DFT results

isolated neutral Ni–Cd atom pair, lowest-energy state found, classical scattering from the repulsive branch, Ni incident on Cd at rest, as a function of laboratory energy by scalar-relativistic r2SCAN (remark: not checked against measurements) → nuclear stopping cross-section εn at an incident energy of 152 eV 294 eV Å², nuclear stopping cross-section εn at an incident energy of 457 eV 551 eV Å², nuclear stopping cross-section εn at an incident energy of 1522 eV 992 eV Å², nuclear stopping cross-section εn at an incident energy of 4566 eV 1610 eV Å²
isolated neutral Ge–Br atom pair, lowest-energy state found, classical scattering from the repulsive branch, Ge incident on Br at rest, as a function of laboratory energy by scalar-relativistic r2SCAN (remark: not checked against measurements) → nuclear stopping cross-section εn at an incident energy of 191 eV 388 eV Å², nuclear stopping cross-section εn at an incident energy of 573 eV 714 eV Å², nuclear stopping cross-section εn at an incident energy of 1909 eV 1320 eV Å², nuclear stopping cross-section εn at an incident energy of 5727 eV 2060 eV Å²
isolated neutral Co–Te atom pair, lowest-energy state found, classical scattering from the repulsive branch, Te incident on Co at rest, as a function of laboratory energy by scalar-relativistic r2SCAN (remark: not checked against measurements) → nuclear stopping cross-section εn at an incident energy of 317 eV 597 eV Å², nuclear stopping cross-section εn at an incident energy of 950 eV 1140 eV Å², nuclear stopping cross-section εn at an incident energy of 3165 eV 2060 eV Å², nuclear stopping cross-section εn at an incident energy of 9495 eV 3290 eV Å²
isolated neutral Ir–Hg atom pair, lowest-energy state found, classical scattering from the repulsive branch, Hg incident on Ir at rest, as a function of laboratory energy by scalar-relativistic r2SCAN (remark: not checked against measurements) → nuclear stopping cross-section εn at an incident energy of 204 eV 599 eV Å², nuclear stopping cross-section εn at an incident energy of 613 eV 1190 eV Å², nuclear stopping cross-section εn at an incident energy of 2044 eV 2360 eV Å², nuclear stopping cross-section εn at an incident energy of 6131 eV 4140 eV Å²
isolated neutral I–Cs atom pair, lowest-energy state found, classical scattering from the repulsive branch, Cs incident on I at rest, as a function of laboratory energy by scalar-relativistic r2SCAN (remark: not checked against measurements) → nuclear stopping cross-section εn at an incident energy of 205 eV 695 eV Å², nuclear stopping cross-section εn at an incident energy of 614 eV 1260 eV Å², nuclear stopping cross-section εn at an incident energy of 2047 eV 2260 eV Å², nuclear stopping cross-section εn at an incident energy of 6142 eV 3540 eV Å²
isolated neutral He–Pb atom pair, lowest-energy state found, classical scattering from the repulsive branch, He incident on Pb at rest, as a function of laboratory energy by scalar-relativistic r2SCAN (remark: not checked against measurements) → nuclear stopping cross-section εn at an incident energy of 102 eV 7.49 eV Å², nuclear stopping cross-section εn at an incident energy of 306 eV 11.5 eV Å², nuclear stopping cross-section εn at an incident energy of 1019 eV 16.3 eV Å², nuclear stopping cross-section εn at an incident energy of 3058 eV 19.3 eV Å²
isolated neutral Ni–La atom pair, lowest-energy state found, classical scattering from the repulsive branch, Ni incident on La at rest, as a function of laboratory energy by scalar-relativistic r2SCAN (remark: not checked against measurements) → nuclear stopping cross-section εn at an incident energy of 142 eV 240 eV Å², nuclear stopping cross-section εn at an incident energy of 427 eV 478 eV Å², nuclear stopping cross-section εn at an incident energy of 1423 eV 922 eV Å², nuclear stopping cross-section εn at an incident energy of 4268 eV 1480 eV Å²
isolated neutral He–Sn atom pair, lowest-energy state found, classical scattering from the repulsive branch, Sn incident on He at rest, as a function of laboratory energy by scalar-relativistic r2SCAN (remark: not checked against measurements) → nuclear stopping cross-section εn at an incident energy of 3066 eV 345 eV Å², nuclear stopping cross-section εn at an incident energy of 9197 eV 508 eV Å², nuclear stopping cross-section εn at an incident energy of 30658 eV 692 eV Å², nuclear stopping cross-section εn at an incident energy of 91975 eV 768 eV Å²
isolated neutral Na–Co atom pair, lowest-energy state found, classical scattering from the repulsive branch, Co incident on Na at rest, as a function of laboratory energy by scalar-relativistic r2SCAN (remark: not checked against measurements) → nuclear stopping cross-section εn at an incident energy of 356 eV 386 eV Å², nuclear stopping cross-section εn at an incident energy of 1069 eV 657 eV Å², nuclear stopping cross-section εn at an incident energy of 3563 eV 1030 eV Å², nuclear stopping cross-section εn at an incident energy of 10690 eV 1430 eV Å²
isolated neutral V–Bi atom pair, lowest-energy state found, classical scattering from the repulsive branch, Bi incident on V at rest, as a function of laboratory energy by scalar-relativistic r2SCAN (remark: not checked against measurements) → nuclear stopping cross-section εn at an incident energy of 510 eV 808 eV Å², nuclear stopping cross-section εn at an incident energy of 1531 eV 1490 eV Å², nuclear stopping cross-section εn at an incident energy of 5102 eV 2670 eV Å², nuclear stopping cross-section εn at an incident energy of 15307 eV 4290 eV Å²
isolated neutral Ti–Y atom pair, lowest-energy state found, classical scattering from the repulsive branch, Y incident on Ti at rest, as a function of laboratory energy by scalar-relativistic r2SCAN (remark: not checked against measurements) → nuclear stopping cross-section εn at an incident energy of 286 eV 520 eV Å², nuclear stopping cross-section εn at an incident energy of 857 eV 963 eV Å², nuclear stopping cross-section εn at an incident energy of 2857 eV 1690 eV Å², nuclear stopping cross-section εn at an incident energy of 8572 eV 2480 eV Å²
isolated neutral In–Hg atom pair, lowest-energy state found, classical scattering from the repulsive branch, Hg incident on In at rest, as a function of laboratory energy by scalar-relativistic r2SCAN (remark: not checked against measurements) → nuclear stopping cross-section εn at an incident energy of 275 eV 745 eV Å², nuclear stopping cross-section εn at an incident energy of 824 eV 1470 eV Å², nuclear stopping cross-section εn at an incident energy of 2747 eV 2810 eV Å², nuclear stopping cross-section εn at an incident energy of 8241 eV 4730 eV Å²
isolated neutral H–Ca atom pair, lowest-energy state found, classical scattering from the repulsive branch, H incident on Ca at rest, as a function of laboratory energy by scalar-relativistic r2SCAN (remark: not checked against measurements) → nuclear stopping cross-section εn at an incident energy of 103 eV 4.08 eV Å², nuclear stopping cross-section εn at an incident energy of 308 eV 5.17 eV Å², nuclear stopping cross-section εn at an incident energy of 1025 eV 5.01 eV Å², nuclear stopping cross-section εn at an incident energy of 3075 eV 3.93 eV Å²
isolated neutral Na–Cr atom pair, lowest-energy state found, classical scattering from the repulsive branch, Na incident on Cr at rest, as a function of laboratory energy by scalar-relativistic r2SCAN (remark: not checked against measurements) → nuclear stopping cross-section εn at an incident energy of 144 eV 175 eV Å², nuclear stopping cross-section εn at an incident energy of 433 eV 278 eV Å², nuclear stopping cross-section εn at an incident energy of 1442 eV 425 eV Å², nuclear stopping cross-section εn at an incident energy of 4326 eV 575 eV Å²
an isolated pair of neutral P and Zr atoms, lowest electronic state found, classical scattering by the repulsive part of the potential, Zr striking P at rest, by laboratory energy by scalar-relativistic r2SCAN (remark: not checked against measurements) → nuclear stopping cross-section εn at an incident energy of 395 eV 581 eV Å², nuclear stopping cross-section εn at an incident energy of 1184 eV 1050 eV Å², nuclear stopping cross-section εn at an incident energy of 3945 eV 1670 eV Å², nuclear stopping cross-section εn at an incident energy of 11836 eV 2400 eV Å²
isolated neutral Lu–Hf atom pair, lowest-energy state found, classical scattering from the repulsive branch, Lu incident on Hf at rest, as a function of laboratory energy by scalar-relativistic r2SCAN (remark: not checked against measurements) → nuclear stopping cross-section εn at an incident energy of 198 eV 498 eV Å², nuclear stopping cross-section εn at an incident energy of 594 eV 1000 eV Å², nuclear stopping cross-section εn at an incident energy of 1980 eV 2030 eV Å², nuclear stopping cross-section εn at an incident energy of 5941 eV 3640 eV Å²
an isolated pair of neutral Zn and Ga atoms, lowest electronic state found, classical scattering by the repulsive part of the potential, Zn striking Ga at rest, by laboratory energy by scalar-relativistic r2SCAN (remark: not checked against measurements) → nuclear stopping cross-section εn at an incident energy of 194 eV 350 eV Å², nuclear stopping cross-section εn at an incident energy of 581 eV 671 eV Å², nuclear stopping cross-section εn at an incident energy of 1938 eV 1210 eV Å², nuclear stopping cross-section εn at an incident energy of 5813 eV 1830 eV Å²
an isolated pair of neutral P and Ag atoms, lowest electronic state found, classical scattering by the repulsive part of the potential, P striking Ag at rest, by laboratory energy by scalar-relativistic r2SCAN (remark: not checked against measurements) → nuclear stopping cross-section εn at an incident energy of 129 eV 165 eV Å², nuclear stopping cross-section εn at an incident energy of 386 eV 311 eV Å², nuclear stopping cross-section εn at an incident energy of 1287 eV 539 eV Å², nuclear stopping cross-section εn at an incident energy of 3861 eV 780 eV Å²
isolated neutral Cu–Xe atom pair, lowest-energy state found, classical scattering from the repulsive branch, Cu incident on Xe at rest, as a function of laboratory energy by scalar-relativistic r2SCAN (remark: not checked against measurements) → nuclear stopping cross-section εn at an incident energy of 148 eV 288 eV Å², nuclear stopping cross-section εn at an incident energy of 445 eV 554 eV Å², nuclear stopping cross-section εn at an incident energy of 1484 eV 1040 eV Å², nuclear stopping cross-section εn at an incident energy of 4452 eV 1640 eV Å²
isolated neutral Rb–Xe atom pair, lowest-energy state found, classical scattering from the repulsive branch, Xe incident on Rb at rest, as a function of laboratory energy by scalar-relativistic r2SCAN (remark: not checked against measurements) → nuclear stopping cross-section εn at an incident energy of 254 eV 751 eV Å², nuclear stopping cross-section εn at an incident energy of 761 eV 1310 eV Å², nuclear stopping cross-section εn at an incident energy of 2536 eV 2290 eV Å², nuclear stopping cross-section εn at an incident energy of 7609 eV 3600 eV Å²
isolated neutral Cu–W atom pair, lowest-energy state found, classical scattering from the repulsive branch, W incident on Cu at rest, as a function of laboratory energy by scalar-relativistic r2SCAN (remark: not checked against measurements) → nuclear stopping cross-section εn at an incident energy of 389 eV 618 eV Å², nuclear stopping cross-section εn at an incident energy of 1168 eV 1210 eV Å², nuclear stopping cross-section εn at an incident energy of 3893 eV 2350 eV Å², nuclear stopping cross-section εn at an incident energy of 11679 eV 3990 eV Å²
isolated neutral I–Ta atom pair, lowest-energy state found, classical scattering from the repulsive branch, Ta incident on I at rest, as a function of laboratory energy by scalar-relativistic r2SCAN (remark: not checked against measurements) → nuclear stopping cross-section εn at an incident energy of 243 eV 688 eV Å², nuclear stopping cross-section εn at an incident energy of 728 eV 1320 eV Å², nuclear stopping cross-section εn at an incident energy of 2426 eV 2480 eV Å², nuclear stopping cross-section εn at an incident energy of 7278 eV 4180 eV Å²
an isolated pair of neutral Sb and Cs atoms, lowest electronic state found, classical scattering by the repulsive part of the potential, Cs striking Sb at rest, by laboratory energy by scalar-relativistic r2SCAN (remark: not checked against measurements) → nuclear stopping cross-section εn at an incident energy of 209 eV 656 eV Å², nuclear stopping cross-section εn at an incident energy of 627 eV 1220 eV Å², nuclear stopping cross-section εn at an incident energy of 2092 eV 2260 eV Å², nuclear stopping cross-section εn at an incident energy of 6275 eV 3580 eV Å²
an isolated pair of neutral Si and S atoms, lowest electronic state found, classical scattering by the repulsive part of the potential, Si striking S at rest, by laboratory energy by scalar-relativistic r2SCAN (remark: not checked against measurements) → nuclear stopping cross-section εn at an incident energy of 188 eV 280 eV Å², nuclear stopping cross-section εn at an incident energy of 563 eV 446 eV Å², nuclear stopping cross-section εn at an incident energy of 1876 eV 676 eV Å², nuclear stopping cross-section εn at an incident energy of 5628 eV 831 eV Å²